First-principles data

Task: estimate the hybrid DFT (HSE06) result for a Si atom (bonded to 4 O at 1.60 to 1.63 Å; 4.6 Å from the defect's centre; 4.9 Å into the amorphous SiO2 from the interface at the Si face (0001) of 4H-SiC) at interstitial H (charge +1; 1.6 Å into the amorphous SiO2 from the interface at the Si face (0001) of 4H-SiC) in a stack of nitrided SiO2 on the polar faces of 4H-SiC (remark: one small model of the interface).
Answer: ground-state intrinsic atomic orbital (IAO) charge on the silicon atom 1.83 e

Q: What does hybrid DFT (HSE06) give for a Si atom (bonded to 1 O at 1.68 Å and 3 Si at 2.30 to 2.33 Å; 3.9 Å from the defect's centre; 1.1 Å into the Si from the interface) at a Si vacancy (charge -1; spin moment 1 μB; 1.0 Å into the Si from the interface) in a stack of SiO2 on Si(110) (remark: one small model of the interface)?
A: The ground-state intrinsic atomic orbital (IAO) charge on the silicon atom is 0.46 e.

Task: estimate the hybrid DFT (HSE06) result for a Si atom (bonded to 2 O at 1.65 Å, 1 Si at 2.30 Å and 1 Ge at 2.39 Å; 0.6 Å into the amorphous SiO2 from the interface) in a stack of SiO2/Si0.75Ge0.25(001) strained to Si (remark: one small model of the interface; the alloy is an ordered stand-in).
Answer: ground-state intrinsic atomic orbital (IAO) charge on the silicon atom 1.06 e

Task: estimate the hybrid DFT (HSE06) result for a Si atom (bonded to 1 H at 1.53 Å, 1 O at 1.70 Å and 3 Si at 2.43 to 2.53 Å; bonded to the added H; 0.2 Å into the Si from the Si/SiO2 interface at the channel's upper face) at interstitial H (charge -1; 0.9 Å into the amorphous SiO2 from the Si/SiO2 interface at the channel's upper face) in a stack of HfO2/SiO2/Si(001) (remark: one small model of the interface).
Answer: ground-state intrinsic atomic orbital (IAO) charge on the silicon atom 0.56 e